DFT results

r2SCAN+rVV10 run on a-SiO2 (4.1 OH/nm²), reaction O-[C2H6ClSi]* + HfCl4 → O-HfCl3* + [C2H6ClSi]Cl at a full inhibitor layer of dichlorodimethylsilane (bound by SiMe2Cl2 + H* → SiC2H6Cl* + HCl; 2.8 per nm²), simulation cell cross-section 1.45 nm² (remark: one patch of a glass that a learned potential made; the slab has a lower form) finished: transition-state Bader charge of the reacting O atom = -1.54 e, transition-state Bader charge of the reacting Si atom = 2.87 e, transition-state Bader charge of the reacting Hf atom = 2.50 e, transition-state Bader charge of the reacting Cl atom = -0.71 e
r2SCAN+rVV10 run on hydroxylated monoclinic HfO2(-111), with 2.3 terminal OH and 2.3 bridging OH per nm², reaction O-H* + O-HfI3* → (O)2HfI2* + HI (later ligand exchange; following O-H* + HfI4 → O-HfI3* + HI; the grafted Hf is bonded to two O and one OH of the surface), 1.31 nm² cell finished: transition-state Bader charge of the reacting O atom = -1.24 e, transition-state Bader charge of the reacting H atom = 0.10 e, transition-state Bader charge of the reacting I atom = -0.07 e
r2SCAN+rVV10 run on bare α-Al2O3 surface with (0001) orientation, reaction Hf(NEtMe)4 → Hf(NEtMe)3* + NEtMe* (dissociative adsorption), periodic surface cell, 1.37 nm² (remark: the saddle may be that of another motion) finished: transition-state Bader charge of the reacting O atom = -1.66 e, transition-state Bader charge of the reacting Al atom = 2.56 e, transition-state Bader charge of the reacting Hf atom = 2.56 e, transition-state Bader charge of the reacting N atom = -1.42 e
r2SCAN+rVV10 run on a-Ta2O5 (4.7 OH/nm²), reaction O-H* + MoCl5 → O-MoCl4* + HCl at a full inhibitor layer of bis(dimethylamino)dimethylsilane (bound by SiMe2(NMe2)2 + H* → SiC4H12N* + C2H7N; 3.1 per nm²), less one molecule per cell,, simulation cell cross-section 1.27 nm² (remark: an unconfirmed saddle; one patch of a glass that a learned potential made; other bonds change too; the slab has a lower form) finished: transition-state Bader charge of the reacting O atom = -1.13 e, transition-state Bader charge of the reacting H atom = 0.47 e, transition-state Bader charge of the reacting Mo atom = 2.07 e, transition-state Bader charge of the reacting Cl atom = -0.47 e